compound, case, functional, remark, result
polar orthorhombic Hf0.5Zr0.5O2 with Sn substituting for 6.25% of the cations, "(001) film at -2% biaxial strain, one quasi-random Hf15Zr15Sn2O64 cell, uniform polarization reversal through the tetragonal structure", r2SCAN+rVV10, -, volume per cation site (TS) 32.63 Å^3; calculated bandgap energy (at the transition state) 4.59 eV
ZrO2 in the polar orthorhombic Pca2_1 phase, "clamped to the polar phase's (101) plane at -1% biaxial strain, in its own lowest orientation", r2SCAN+rVV10, -, "volume per cation 33.51 Å^3; σ∥ (mean in-plane stress, tensile positive) -3.9 GPa"
ZrO2 (polar orthorhombic Pca2₁) doped with Mg on 6.25% of the cation sublattice and charge-balanced by vacancies on 3.12% of O sites, "clamped to the polar phase's (001) plane at 0% biaxial strain, in its own lowest orientation, one quasi-random Zr30Mg2O62 cell", r2SCAN+rVV10, the best-oriented polar phase is strongly distorted, "volume per cation 33.70 Å^3; σ∥ (mean in-plane stress, tensile positive) -0.6 GPa"
layered hexagonal (held flat) GaN with Sr on 12.5% of the cation sites and Zr on 12.5% of the cation sites, "stress-free, one quasi-random Ga36Sr6Zr6N48 cell", r2SCAN+rVV10, -, volume per cation 25.05 Å^3; c/a ratio 1.373